First-principles data

Ta4AlW5 (space group No. 123), under biaxial strain of -1% in the (001) plane by DFT (PBEsol) → lowest zone-center optical phonon frequency (negative if imaginary) 47.22 cm^-1
BiMoN3 (space group No. 26), in the YMoN3 lattice by PET-OMat-S+D3(BJ) (machine-learned potential) → lowest zone-center optical phonon frequency (negative if imaginary) 47.89 cm^-1
alpha-O (space group C2/m) by rVV10 → lowest zone-center optical phonon frequency (negative if imaginary) 21.10 cm^-1
LuTiN2 (space group No. 166), in the YTiN2 lattice by HSE06 hybrid DFT → lowest zone-center optical phonon frequency (negative if imaginary) 149.9 cm^-1
SnGe3S2Se2 (space group R3m), -1% biaxial strain in the (0001) plane by PET-OMat-S (machine-learned potential) → lowest zone-center optical phonon frequency (negative if imaginary) 40.09 cm^-1
NiBi2 (space group No. 12), P = 1.5 GPa by HSE06 hybrid DFT → lowest zone-center optical phonon frequency (negative if imaginary) 56.19 cm^-1
ScMoC2 (space group No. 194) by SG4 → lowest zone-center optical phonon frequency (negative if imaginary) 119.9 cm^-1
orthorhombic cesium lead bromide, uniaxial strain ∥ [100]: -1.2% by r2SCAN meta-GGA → lowest zone-center optical phonon frequency (negative if imaginary) 19.33 cm^-1, one-third of the trace of the high-frequency dielectric tensor 3.650, directionally averaged long-wavelength refractive index 1.910
CaNiPN (space group No. 129) by DFT (PBEsol) → lowest zone-center optical phonon frequency (negative if imaginary) 158.9 cm^-1, phonon-limited basal-plane resistivity at room temperature 21.05 uOhm cm, phonon-limited resistivity along the c axis at room temperature 90.02 uOhm cm, electron-phonon coupling parameter 0.307, electron MFP at room temperature 6.229 nm
TaW3Mo4 (space group No. 47) by DFT (PBEsol) → lowest zone-center optical phonon frequency (negative if imaginary) 100.2 cm^-1, electron-phonon coupling parameter 0.250, electron MFP at room temperature 19.46 nm
VIr2Rh (space group No. 123) by PET-OMAD-S (machine-learned potential) → lowest zone-center optical phonon frequency (negative if imaginary) 125.7 cm^-1
Pb3Sn2S3Se2 (space group R3m) by PET-MAD-S 1.6 (machine-learned potential) → lowest zone-center optical phonon frequency (negative if imaginary) 24.69 cm^-1
LiTi2IO6 (space group No. 146) by SevenNet-0 (machine-learned potential) → lowest zone-center optical phonon frequency (negative if imaginary) -40.16 cm^-1
NiCuTe (space group No. 216) by DFT (PBEsol) → lowest zone-center optical phonon frequency (negative if imaginary) 126.8 cm^-1
Na2PtSe2 (space group No. 36), uniaxially strained by +2.4% along [010], zero transverse strain by PET-MAD-S 1.6 (machine-learned potential) → lowest zone-center optical phonon frequency (negative if imaginary) 18.94 cm^-1
CdSb2 (space group No. 33) by r2SCAN meta-GGA → lowest zone-center optical phonon frequency (negative if imaginary) 30.97 cm^-1, lattice thermal conductivity at room temperature, averaged over x, y and z 3.386 W/mK, isotropic average of the lattice thermal conductivity tensor at room temperature in the absence of isotopic disorder 3.402 W/mK